First-principles data

rev-vdW-DF2 run on dissociation of adsorbed Ir(CH₂CHCH₂)₃ to adsorbed Ir(CH₂CHCH₂)₂ and CH₂CHCH₂ on the Ir(211) surface with CO preadsorbed at a coverage of 7.7 nm⁻², supercell area of 1.82 nm² finished: d_TS(Ir-C), breaking bond = 2.27 Å, modulus of the imaginary harmonic frequency of the transition structure on a rigid slab = 158 cm-1, q_Bader(ads) at the TS = 0.08 e, E_ZPE(TS) − E_ZPE(IS) = -0.04 eV